Calculated properties

At the HSE06 on r2SCAN+rVV10 geometries level, wurtzite ZnO doped with 8.33% Be on the cation sites ((0001) epitaxial film, -2% biaxial strain, alloy modeled by one Zn44Be4O48 SQS) (remark: this method missed its lab check) shows a theoretical VBM–CBM gap (counting any defect levels) of 2.8 eV.

At the HSE06 on r2SCAN+rVV10 geometries level, wurtzite AlN doped with 8.33% Gd on the cation sites ((0001) film, in-plane biaxial strain 0%, a single quasi-random Al44Gd4N48 configuration, best (lowest) unconstrained path found for reversing P in 48 f.u.) (remark: 4f levels left out) shows a theoretical VBM–CBM gap (at the transition state) of 4.4 eV.

According to HSE06 on r2SCAN+rVV10 geometries, wurtzite GaN doped with 8.33% Y on the cation sites ((0001) film, in-plane biaxial strain +3%, a single quasi-random Ga44Y4N48 configuration, best (lowest) unconstrained path found for reversing P in 48 f.u.) has a theoretical VBM–CBM gap (at the transition state) of 2.6 eV.

At the r2SCAN+rVV10 level, La-doped monoclinic ZrO2 (P21/c) with 6.25% of cation sites doped, charge-compensating O vacancies on 1.56% of O sites and uncompensated O vacancies on a further 1.56% (σ = 0, single SQS configuration, Zr30La2O62) (remark: not checked against measurements) shows a theoretical VBM–CBM gap (counting any defect levels) of 0.6 eV.

At the optB86b-vdW level, an antiparallel-stacked ZrSe2 bilayer in the AbC AcB configuration (in-plane lattice strained -2% along both axes, site letters run upward, cations lowercase and anions uppercase) (remark: not checked against measurements; rough, as the gap is nearly or fully closed) shows a theoretical VBM–CBM gap of 0.0 eV.

According to DD-PBE0 on r2SCAN+rVV10 geometries, anatase TiO2 with 4 interstitial H and 1 Ti vacancy in 8 formula units (relaxed to zero stress, lowest-energy configuration sampled, SG P1) (remark: not checked against measurements) has a theoretical VBM–CBM gap of 3.7 eV.

At the HSE06 level, wurtzite GaN co-doped with Mg on 2.08% of cation sites and O on 2.08% of anion sites (σ = 0, single SQS configuration, Ga47MgN47O) (remark: this method missed its lab check) shows a theoretical VBM–CBM gap (counting any defect levels) of 3.2 eV.

According to HSE06 on r2SCAN+rVV10 geometries, rutile TiO2 with 4 Ta for Ti and 1 Ti vacancy in 16 formula units (lowest arrangement found, stress-free, space group F222) (remark: not checked against measurements; the rutile cell can't hold a distortion that may lower it) has a theoretical VBM–CBM gap of 3.4 eV.

At the HSE06 on r2SCAN+rVV10 geometries level, the 4-formula-unit SrTiO3 perovskite supercell with 1 Ta substituted for Ti and 1 N for O (relaxed to zero stress, lowest-energy configuration sampled, SG P4) (remark: not checked against measurements) shows a theoretical VBM–CBM gap of 3.0 eV.

At the r2SCAN+rVV10 level, SrSnO3 in its perovskite form (+2% biaxial strain in the (001) film plane, Pnma symmetry) (remark: not checked against measurements) shows a theoretical VBM–CBM gap of 2.4 eV.

According to DD-PBE0 on r2SCAN+rVV10 geometries, rutile-type TiO2 with 1 Si substituted for Ti per 8 formula units (C2/m film in (001) orientation, strained 0% along both in-plane directions) (remark: not checked against measurements) has a theoretical VBM–CBM gap of 3.1 eV.

At the optB86b-vdW level, monolayer WSSe (Se-W-S from bottom to top) on monolayer WSe2 with AbA CbC stacking (anion positions in capital letters, lowest plane first, strained to remove the lattice mismatch) (remark: not checked against measurements) shows a theoretical VBM–CBM gap of 1.4 eV.

According to LDA, monoclinic (P21/c) Hf0.5Zr0.5O2 with Cd on 3.12% of the cation sites and compensating vacancies on 1.56% of the O sites (stress-free, one quasi-random Zr16Hf15CdO63 cell) (remark: not checked against measurements) has a theoretical VBM–CBM gap (counting any defect levels) of 3.5 eV.

At the DD-PBE0 on r2SCAN+rVV10 geometries level, perovskite SrTiO3 with 1 Ba for Sr in 4 formula units ((001) film at +1% biaxial strain, space group Pmm2) (remark: not checked against measurements; for one orientation of the dopants) shows a theoretical VBM–CBM gap of 3.5 eV.

According to HSE06 on r2SCAN+rVV10 geometries, TiO2 in the rutile structure with La on 2 of the Ti sites and 1 O site left vacant in 8 formula units (lowest-energy configuration found, (110) film coherently strained to SnO2, space group P1) (remark: not checked against measurements; the rutile cell is probably only metastable; the rutile cell is partly reconstructed; for one orientation of the dopants) has a theoretical VBM–CBM gap of 4.5 eV.

At the r2SCAN level, HfO2 + 6.25 at.% Bi (cation basis), orthorhombic Pbca, antipolar, with 1.56% of O sites empty to balance the dopant charge (σ = 0, single SQS configuration, Hf30Bi2O63) (remark: not checked against measurements) shows a theoretical VBM–CBM gap (counting any defect levels) of 3.0 eV.

According to PBEsol, Sr4Ti3O10:Ca (Ruddlesden-Popper structure, 4 Ca in place of Sr per 2 f.u.) (lowest arrangement found, stress-free, space group Aea2) (remark: not checked against measurements; the Ruddlesden-Popper cell can't hold tilts that may lower it) has a theoretical VBM–CBM gap of 2.1 eV.

At the r2SCAN+rVV10 level, ZrO2 in the monoclinic P21/c phase with cation-site fractions of 3.12% Al and 3.12% Sc and a compensating O-site vacancy fraction of 1.56% (σ = 0, single SQS configuration, Zr30AlScO63) (remark: not checked against measurements) shows a theoretical VBM–CBM gap (counting any defect levels) of 4.1 eV.

According to LDA, ZrO2 + 12.5 at.% Dy (cation basis), orthorhombic Pbca, antipolar, with 3.12% of O sites empty to balance the dopant charge (σ = 0, single SQS configuration, Zr28Dy4O62) (remark: not checked against measurements; 4f levels left out) has a theoretical VBM–CBM gap (counting any defect levels) of 3.7 eV.

According to DD-PBE0 on r2SCAN+rVV10 geometries, perovskite CaTiO3 with 5 Ti replaced by Hf in a supercell of 8 formula units (single SQS, zero stress, space group P1) (remark: not checked against measurements) has a theoretical VBM–CBM gap of 4.8 eV.

According to r2SCAN, monoclinic Hf0.5Zr0.5O2, space group P21/c, doped with magnesium (6.25% of cation sites) and containing 3.12% compensating oxygen vacancies (εxx = εyy = +2% referred to the polar phase's (001) plane, this phase's own lowest-energy orientation, one SQS realization, Hf15Zr15Mg2O62) (remark: not checked against measurements) has a theoretical VBM–CBM gap (counting any defect levels) of 4.2 eV.

According to HSE06, P21/c HfO2 with 6.25% of the cations replaced by La and 3.12% by Mo (σ = 0, single SQS configuration, Hf29La2MoO64) (remark: not checked against measurements) has a theoretical VBM–CBM gap (counting any defect levels) of 3.5 eV.

According to HSE06 on r2SCAN+rVV10 geometries, wurtzite GaN co-doped with Zn (8.33% of cation sites) and Hf (8.33% of cation sites) ((0001) epitaxial film, -2% biaxial strain, alloy modeled by one Ga40Zn4Hf4N48 SQS) (remark: this method missed its lab check) has a theoretical VBM–CBM gap (counting any defect levels) of 2.9 eV.

According to r2SCAN+rVV10, the 8-formula-unit anatase TiO2 supercell with 1 Hf substituted for Ti (P-42m film in (001) orientation, strained 0% along both in-plane directions) (remark: not checked against measurements) has a theoretical VBM–CBM gap of 2.5 eV.

At the HSE06 on r2SCAN+rVV10 geometries level, wurtzite AlN co-doped with Mg (8.33% of cation sites) and Hf (8.33% of cation sites) ((0001) epitaxial film, -2% biaxial strain, alloy modeled by one Al40Mg4Hf4N48 SQS) (remark: this method missed its lab check) shows a theoretical VBM–CBM gap (counting any defect levels) of 4.0 eV.

According to r2SCAN, europium-doped tetragonal HfO2 (space group P42/nmc) with Eu on 6.25% of its cation sites and compensating vacancies on 1.56% of its O sites (σ = 0, single SQS configuration, Hf30Eu2O63) (remark: not checked against measurements; the tetragonal cell is distorted, and is tetragonal only on average; 4f levels left out) has a theoretical VBM–CBM gap (counting any defect levels) of 5.0 eV.

According to LDA, a (110) rs-MgO/rs-BeO SL (Pm structure, 3/1 cation layers per period, no external stress) (remark: not checked against measurements) has a theoretical VBM–CBM gap of 5.0 eV.

At the HSE06 on r2SCAN+rVV10 geometries level, polar orthorhombic (Pca21) HfO2 with uncompensated vacancies on 6.25% of the O sites (stress-free, Hf32O60 cell) (remark: not checked against measurements) shows a theoretical VBM–CBM gap (counting any defect levels) of 1.4 eV.

At the HSE06 on r2SCAN+rVV10 geometries level, tetragonal (P42/nmc) Hf0.25Zr0.75O2 with uncompensated vacancies on 1.56% of the O sites (stress-free, one quasi-random Zr24Hf8O63 cell) (remark: not checked against measurements) shows a theoretical VBM–CBM gap (counting any defect levels) of 2.3 eV.

At the HSE06 on r2SCAN+rVV10 geometries level, vacancy-compensated Sr-doped Pca2₁ Hf0.5Zr0.5O2, Sr on 6.25% of cation sites and vacancies on 3.12% of O sites ((111) epitaxial film, -2% biaxial strain, alloy modeled by one Hf15Zr15Sr2O62 SQS) (remark: not checked against measurements) shows a theoretical VBM–CBM gap (counting any defect levels) of 5.3 eV.

According to HSE06 on r2SCAN+rVV10 geometries, wurtzite AlN ((0001) film at +1% biaxial strain, lowest unconstrained path found for polarization reversal in 48 formula units) has a theoretical VBM–CBM gap (at the transition state) of 5.0 eV.

At the HSE06 on r2SCAN+rVV10 geometries level, non-polar orthorhombic (Pbcn) HfO2 with Sc on 6.25% of the cation sites, compensating vacancies on 1.56% of the O sites and uncompensated vacancies on 1.56% of the O sites (σ = 0, single SQS configuration, Hf30Sc2O62) (remark: not checked against measurements) shows a theoretical VBM–CBM gap (counting any defect levels) of 2.3 eV.